Simulation summary

Calculations on a C atom (in C8H12HfNO2; bonded to H, 2 C and Hf; one of 5 alike) of the adsorbed product of the step O-Hf(C5H5)(NMe2)2* + HCOOH → O-Hf(C5H5)(NMe2)(O2CH)* + HNMe2 (earlier: HfCp(NMe2)3 binds at O-H and loses NMe2 as HNMe2) on hydroxylated α-cristobalite SiO2(101) (single silanols, 4.9 OH/nm²) (adsorbate coverage of 0.61 per nm²) with r²SCAN ΔSCF on r²SCAN+rVV10 geometries (remark: not checked against measurements; the product may have lower forms) yield a core-level C 1s binding-energy shift (relative to C bonded to H, 2 C and Hf in gaseous HfCp(NMe2)3) of 0.40 eV, an initial-state part of the C 1s shift (relative to C bonded to H, 2 C and Hf in gaseous HfCp(NMe2)3) of 0.86 eV and a final-state (screening) part of the C 1s shift (relative to C bonded to H, 2 C and Hf in gaseous HfCp(NMe2)3) of -0.46 eV.